First-principles data

a-Al2O3/a-InGaZn4O7 stack, Al atom (bonded to 5 O at 1.83 to 1.94 Å; 3.7 Å from the defect's centre; 3.6 Å into the amorphous Al2O3 from the interface) at an O vacancy with added 2 H (charge +2; 0.1 Å into the amorphous Al2O3 from the interface) in a stack by HSE06 ΔSCF (remark: atoms' shifts narrowly missed their lab check; one small model of the interface; includes a wider rearrangement of the stack; atoms move off their sites; the frozen core made Al's shifts 12% off in test molecules) => XPS binding-energy shift of Al 2p from the same atom's defect-free value 1.39 eV